nitryl fluoride (space group Fdd2, No. 43); r²SCAN+rVV10; total magnetic moment per atom 0.00 μ_B/atom
B1 barium monoselenide, wavelength: 355, thickness: 2000, diameter: 80, bias: 5, gap: HSE06, bands: semilocal; a photodiode's simulation (drift-diffusion, with HSE06's gap and AMSET on r²SCAN's bands); PD bandwidth 1.64 GHz; quantum efficiency at a wavelength of 355 nm 100 %; η × f_3dB 1.64 GHz; photocurrent density at saturation 129.7 A/cm²
LiBaYCd3Sb4(103) surface (space group P21/m, No. 11); r2SCAN; surface energy per unit area 0.48 J/m2
TiRu3O8 (space group Immm, No. 71); r2SCAN (remark: the magnetic order is undecided); highest magnetic moment on any atom 1.03 Bohr magnetons; saturation magnetisation μ_0M_s 0.00 T; magnitude of the spin polarization at the Fermi level 0.00 %
BiGeC2NH8S4 (space group P21, No. 4); r²SCAN+rVV10; E_f -0.31 eV atom⁻¹
CuTe3 (space group Im-3m, No. 229); r²SCAN+rVV10; volume per atom 26.3 Å³/atom
HgSi4C4 (space group P3m1); r2SCAN; total magnetic moment per atom 0.00 μ_B/atom
Cu6HfWTe8 (space group F-43m, No. 216); HSE06; E_f -0.35 eV atom⁻¹
YCrO4 (space group I41/a); r2SCAN; modulus of rigidity (G) 62 GPa; modulus of elasticity 165 GPa
MgBeTe2 (space group I-42d); r2SCAN; r2SCAN electronic dielectric constant 5.96
Sc2Si2O7 (space group P21/c); r²SCAN+rVV10; ρ_calc 3.46 g/cm^3; atomization energy per atom 6.86 eV atom⁻¹; vs expt.: Sc2Si2O7 (thortveitite, C2/m): density 3.3 g/cm³
Zn4BeO5 (space group P21, No. 4), bands: hse06, direction: fastest, kelvin: 600, field: 100, length: 50; ensemble Monte Carlo (on r²SCAN's valleys corrected by HSE06); peak electron drift velocity at 600 K 2.18 10⁷ cm/s; field strength at which the electron drift velocity rises to 90% of its maximum (T = 600 K) 380 kV/cm; electron drift velocity at 100 kV/cm and 600 K 0.65 10⁷ cm/s; average electron energy at 100 kV/cm and 600 K 0.091 eV; average electron velocity over the first 50 nm at 100 kV/cm and 600 K 0.62 10⁷ cm/s; longitudinal electron mobility (∥ E, Monte Carlo, 600 K) 71 cm2/V·s
Ge2AsSe2 (space group R3m, No. 160); r²SCAN+rVV10; ρ_calc 5.46 g/cm^3; atomization energy per atom 3.46 eV atom⁻¹; Fermi-level density of states 0.024 per eV per atom; vs expt.: Ge2AsSe2 (amorphous): density 4.59 g/cm³
312 MAX phase Ti3SnC2; r2SCAN; modulus of rigidity (G) 122 GPa; modulus of elasticity 295 GPa; vs expt.: Young's modulus 245 GPa (312 MAX phase, polycrystal, 3 mN load, grains in multiphase sample, histogram peak, nanoindentation)
Pd2PtS3 (space group P-4m2), temperature: 300; Boltzmann equation in PET-MAD, on a structure that the potential relaxed and DFT didn't; relative coherence contribution to the lattice thermal conductivity at room temperature (BTE, machine-learned potential) 0.54 %; proportion of heat-carrying phonon scattering due to 4-phonon interactions at room temperature (Peierls-Boltzmann equation, machine-learning force field) 7.8 %; phonon mean free path at 50% cumulative lattice thermal conductivity at room temperature (BTE, machine-learning potential) 119.2 nm; κL along a at room temperature (MLIP, BTE) 36.64 W/mK; lattice contribution to the thermal conductivity along b at room temperature (Boltzmann transport, ML interatomic potential) 36.64 W/mK; c-axis lattice thermal conductivity at room temperature from the Boltzmann transport equation with a machine-learned potential 18.61 W/mK
Al2SnO5 (space group Cmcm, No. 63); r2SCAN; total magnetic moment per atom 0.00 μ_B/atom